{"compound": "Sr3As2O8", "space_group": "R-3m", "method": "SevenNet-0 (machine-learned potential)", "formation energy [eV/atom]": -2.31, "lab value": "formation enthalpy = -800.7 kcal/mol (single crystal, 298 K)"}
{"compound": "BaSr2S3", "space_group": "C2/m, no. 12", "method": "PBEsol", "formation energy [eV/atom]": -2.17}
{"compound": "Au5NiP", "space_group": "P4/mmm, no. 123", "method": "HSE06", "formation energy [eV/atom]": 0.23}
{"compound": "Zn2SeTe", "space_group": "R3m, no. 160", "system": "R3m-ordered, unlike-pair fraction 12%", "method": "HSE06", "formation energy [eV/atom]": -0.72}
{"compound": "KNaTa2O6", "space_group": "Amm2", "method": "r²SCAN+rVV10", "formation energy [eV/atom]": -2.98}
{"compound": "MnInGe", "space_group": "I4mm", "method": "SCAN+rVV10", "formation energy [eV/atom]": 0.13}
{"compound": "InGa3P2As2", "space_group": "R3m, no. 160", "method": "r2SCAN", "formation energy [eV/atom]": -0.42}
{"compound": "Cu3BrI2", "space_group": "Imm2", "method": "PBEsol", "formation energy [eV/atom]": -0.30}
{"compound": "Ti2Co2Cu2InAl", "space_group": "P-4m2, no. 115", "method": "SevenNet-l3i5 (machine-learned potential)", "formation energy [eV/atom]": -0.35}
{"compound": "Ir2Ga5", "space_group": "C2/c, no. 15", "method": "HSE06", "formation energy [eV/atom]": -0.53}
{"compound": "HfZrS3Te", "space_group": "P3m1, no. 156", "method": "LDA", "remark": "doubtful: it includes the strain energy of another functional's geometry", "formation energy [eV/atom]": -1.46}
{"compound": "Pt8Al", "space_group": "I4/mmm", "method": "SevenNet-0 (machine-learned potential)", "formation energy [eV/atom]": -0.29}
{"compound": "SrLa3Te4", "space_group": "Cmmm, no. 65", "method": "r2SCAN", "formation energy [eV/atom]": -1.87}
{"compound": "Mo3B4", "space_group": "Immm", "method": "r²SCAN+rVV10", "formation energy [eV/atom]": -0.45}
{"compound": "NaHF2", "space_group": "R-3m", "method": "r2SCAN", "formation energy [eV/atom]": -2.41, "lab value": "formation enthalpy = -2.3845 eV/atom (298 K)"}
{"compound": "C3H20N4Te10", "space_group": "Fmm2", "method": "r²SCAN+D3(BJ)", "formation energy [eV/atom]": 0.11}
{"compound": "Fe2Co2Pt5Au3", "space_group": "Cm, no. 8", "method": "r2SCAN", "formation energy [eV/atom]": -0.10}
{"compound": "cesium hexafluoroiodate(V)", "space_group": "R-3m, no. 166", "method": "PBEsol", "formation energy [eV/atom]": -2.04}
{"compound": "Zr4SeS5Te2", "space_group": "P1, no. 1", "method": "rVV10", "formation energy [eV/atom]": -1.43}
{"compound": "Ti2Co", "space_group": "I4/mcm, no. 140", "method": "MS-B86bl", "formation energy [eV/atom]": -0.27}
{"compound": "Sr2SbI", "space_group": "R-3m", "method": "HSE06", "formation energy [eV/atom]": -1.53}
{"compound": "VSTe", "space_group": "I2_12_12_1, no. 24", "method": "SCAN+rVV10", "formation energy [eV/atom]": -0.42}
{"compound": "Cd2ZnO2Cl2", "space_group": "C2/m, no. 12", "method": "HSE06", "formation energy [eV/atom]": -1.17}
{"compound": "Ba2Zn7Cd", "space_group": "P-4m2, no. 115", "method": "PET-OMat-S (machine-learned potential)", "remark": "doubtful: it relaxed to a cell whose proportions differ from the given one's by over 8%", "formation energy [eV/atom]": -0.20}
{"compound": "NpRh2Ge2", "space_group": "I4/mmm, no. 139", "method": "r2SCAN", "remark": "doubtful: it includes the strain energy of another functional's geometry", "formation energy [eV/atom]": -0.78}
{"compound": "SrYMg4Pd2", "space_group": "Amm2, no. 38", "method": "HSE06", "formation energy [eV/atom]": -0.54}
{"compound": "Hf2ScN", "space_group": "P63/mmc", "method": "optB88-vdW", "remark": "doubtful: it includes the strain energy of another functional's geometry", "formation energy [eV/atom]": -1.03}
{"compound": "TaHf2Cr4Mo", "space_group": "Pmmm, no. 47", "method": "optB86b-vdW", "remark": "doubtful: it includes the strain energy of another functional's geometry", "formation energy [eV/atom]": 0.28}
{"compound": "Sc2CuInO5", "space_group": "P3m1, no. 156", "method": "BLYP", "remark": "doubtful: it includes the strain energy of another functional's geometry", "formation energy [eV/atom]": -2.29}
{"compound": "TaSnSe2", "space_group": "P63/mmc", "method": "BEEF-vdW", "formation energy [eV/atom]": -0.59}
{"compound": "Sr2NiCuAs2", "space_group": "P-6m2, no. 187", "method": "HSE06", "formation energy [eV/atom]": -0.90}
{"compound": "Cr2PtB2", "space_group": "Immm, no. 71", "method": "r²SCAN-L", "remark": "not the ground state; doubtful: it includes the strain energy of another functional's geometry", "formation energy [eV/atom]": -0.12}